Crystal  Symmetry  Case  Functional  Remark  Result  measured
cubic PoSe3  No. 229  (001)-plane biaxial strain: +1.5%  r²SCAN  -  ρ_calc 6.995 g/cc; ⟨d_NN⟩ 2.932 angstrom; shortest bond length from Se to its first coordination sphere 2.932 angstrom; d_max from Se to its first coordination shell 3.004 angstrom; strain along the (001) plane normal -0.957 %  -
tetragonal MnYCu2Se4  No. 121  -  GGA-PBEsol  -  ρ_calc 5.207 g/cc; ⟨d_NN⟩ 2.445 angstrom; a-axis lattice constant 5.818 angstrom; unit cell dimension c 11.06 angstrom; avg. NN distance at the Y site (4 neighbors) 2.731 angstrom  -
tetragonal Mn4NO  No. 109  -  GGA-PBEsol  not the ground state  ρ_calc 6.893 g/cc; ⟨d_NN⟩ 1.850 angstrom; a-axis lattice constant 6.399 angstrom; unit cell dimension c 5.878 angstrom; avg. NN distance at the Mn site (3 neighbors) 1.960 angstrom  -
SnSi2  Fm-3m  -  GGA-PBEsol  -  ρ_calc 4.292 g/cc; ⟨d_NN⟩ 2.801 angstrom; a-axis lattice constant 6.468 angstrom; shortest Sn nearest-neighbor distance 2.801 angstrom  -
trigonal Sc2Se  No. 164  -  r2SCAN+rVV10  -  ρ_calc 4.143 g/cc; ⟨d_NN⟩ 2.815 angstrom; a-axis lattice constant 3.633 angstrom; unit cell dimension c 17.77 angstrom; d_avg (Sc site to first-shell neighbours) 2.925 angstrom  -
cubic AuNaKRbF6  No. 216  -  r²SCAN  -  ρ_calc 4.763 g/cc; ⟨d_NN⟩ 2.309 angstrom; a-axis lattice constant 8.615 angstrom  -
monoclinic Ga2ZnRh2La3  No. 8  -  GGA-PBEsol  -  ρ_calc 7.733 g/cc; ⟨d_NN⟩ 2.806 angstrom; a-axis lattice constant 14.11 angstrom; unit-cell parameter b 8.128 angstrom; unit cell dimension c 7.123 angstrom; lattice angle β of the conventional cell 119.5 degrees  -
Cu2AuIn4  C2/m  -  GGA-PBEsol  -  ρ_calc 9.202 g/cc; ⟨d_NN⟩ 2.652 angstrom; a-axis lattice constant 7.408 angstrom; unit-cell parameter b 4.295 angstrom; unit cell dimension c 9.225 angstrom; lattice angle β of the conventional cell 105.6 degrees  -
CdPb2SnS4  C2/m  -  GGA-PBEsol  -  ρ_calc 6.789 g/cc; ⟨d_NN⟩ 2.797 angstrom; a-axis lattice constant 13.48 angstrom; unit-cell parameter b 4.053 angstrom; unit cell dimension c 7.028 angstrom; lattice angle β of the conventional cell 99.70 degrees  -
tetragonal GaLiSe2  No. 129  ordered, space group Pccm, 0% unlike pairs  r2SCAN+D3(BJ)  -  ρ_calc 5.005 g/cc; ⟨d_NN⟩ 2.577 angstrom; a-axis lattice constant 4.496 angstrom; unit cell dimension c 7.700 angstrom  GaLiSe2 (Pna21): density = 4.24 g/cm³ (single crystal, calculated from X-ray cell)
monoclinic Ta2Nb4As3Bi3  No. 8  -  r²SCAN  -  ρ_calc 10.83 g/cc; ⟨d_NN⟩ 2.685 angstrom; a-axis lattice constant 12.89 angstrom; unit-cell parameter b 3.609 angstrom; unit cell dimension c 10.89 angstrom; lattice angle β of the conventional cell 106.4 degrees  -
TaF3Cl  Pm-3m  -  r²SCAN  -  ρ_calc 6.842 g/cc; ⟨d_NN⟩ 2.192 angstrom; a-axis lattice constant 4.048 angstrom; avg. NN distance at the Ta site (6 neighbors) 2.024 angstrom  -
orthorhombic ordered PbSn2Zn0.5Cd0.5Te4  No. 69  -  r²SCAN  -  ρ_calc 6.922 g/cc; ⟨d_NN⟩ 3.054 angstrom; a-axis lattice constant 8.867 angstrom; unit-cell parameter b 12.71 angstrom; unit cell dimension c 17.78 angstrom; avg. NN distance at the Zn site (6 neighbors) 3.003 angstrom  -
hexagonal ScF3  No. 194  -  HSE06  -  ρ_calc 4.248 g/cc; ⟨d_NN⟩ 2.095 angstrom; a-axis lattice constant 3.772 angstrom; unit cell dimension c 6.468 angstrom; avg. NN distance at the Sc site (11 neighbors) 2.317 angstrom  ScF3 (Pm-3m): density = 2.5 g/cm³
tetragonal ZrCaN2  No. 141  -  GGA-PBEsol  -  ρ_calc 5.128 g/cc; ⟨d_NN⟩ 2.233 angstrom; a-axis lattice constant 4.659 angstrom; unit cell dimension c 9.509 angstrom; avg. NN distance at the Ca site (6 neighbors) 2.409 angstrom  -
β-SnSe  Cmcm  -  rev-vdW-DF2  -  ρ_calc 6.128 g/cc; ⟨d_NN⟩ 2.742 angstrom; a-axis lattice constant 4.265 angstrom; unit-cell parameter b 11.76 angstrom; unit cell dimension c 4.272 angstrom; shortest Sn nearest-neighbor distance 2.742 angstrom  SnSe (Pnma): density = 6.18 g/cm³ (theoretical (fully dense) density)